DFT results

Calculations on MoReS3Se [Cm, monoclinic] with r2SCAN+SOC (remark: doubtful: it includes the strain energy of another functional's geometry) yield a ΔEf of -0.6 eV atom⁻¹. With TM, we obtain for Hf2FeIr2CuGa2 [P-4m2] (remark: doubtful: it includes the strain energy of another functional's geometry) a ΔEf of -0.6 eV atom⁻¹. Calculations on Pt_Rh in Ba2RuRhGe2 [P-4m2, tetragonal] (sublattice concentration 1/4) with WC (remark: doubtful: it includes the strain energy of another functional's geometry) yield a substitution energy E_sub of -0.1 eV. Calculations on SrFe2NAs [Cmcm, orthorhombic] with PBEsol yield a lowest zone-center optical phonon frequency (negative if imaginary) of 134.8 cm^-1. Calculations on Mo2Ru5 [R-3m, rhombohedral] with PBEsol yield an average DOS within approximately ±0.4 eV of the Fermi level of 1.113 states/eV per atom. With LDA, we obtain for a free-standing 2D crystal of SrGe2As2 [R-3m, rhombohedral] (N = 3 layers) a work function Φ of 4.1 eV. Calculations on RbK2Cu3As2 [R-3m, rhombohedral] with PBEsol+D3(BJ) yield a theoretical largest energy gap near the Fermi level of 1.225 eV and a theoretical HOMO-LUMO energy gap ΔEHL of 1.225 eV. Calculations on neutral H_i in MnCl2Br2 [P-1, triclinic] (supercell size: 30 atoms, reference: pure elements) with GAM (remark: doubtful: it includes the strain energy of another functional's geometry) yield a defect formation energy of -0.8 eV. With PBEsol+DMFT, we obtain for Mo_Zn in LiNbO3-type ZnTiO3 [R3c, rhombohedral] (sublattice concentration 1/8) a highest long-lived on-site d-electron moment in the paramagnetic (PM) phase of 1.884 Bohr magnetons and an instantaneous d-shell moment (maximum over sites) of 2.268 Bohr magnetons. With r2SCAN, we obtain for Sn substituting for Mg in Mg2In9Ga [P4/mmm] (1 in 4) a substitution energy E_sub of 0.6 eV. Calculations on Ga13Si2Al5B5As25 [P1, triclinic] (two solute atoms near each other) with SevenNet-l3i5+D3(BJ) (machine-learned potential) yield a binding energy Eb of the defect pair (negative for attraction) of 0.071 eV. Calculations on a neutral Cl vacancy in PdFeCl4 [I-4] (24-atom cell) with B3PW91 (remark: doubtful) yield a theoretical largest energy gap near the Fermi level of 1.213 eV and a theoretical HOMO-LUMO energy gap ΔEHL of 1.213 eV. Calculations on K2SBrCl5 [I4mm] with PBEsol+D3(BJ) yield a ΔEf of -1.4 eV atom⁻¹. With r2SCAN, we obtain for the RhNiZn2(110) surface [Fm-3m, cubic] (8.2-Å-thick slab) a work function Φ of 4.7 eV. With r2SCAN, we obtain for Au_Pt in B20 PtAl [P213, cubic] (sublattice concentration 1/32) an average DOS within approximately ±0.4 eV of the Fermi level of 0.151 states/eV per atom. With LDA, we obtain for the PtPS(001) surface [P213, cubic] (8.7-Å-thick slab) a work function Φ of 5.4 eV.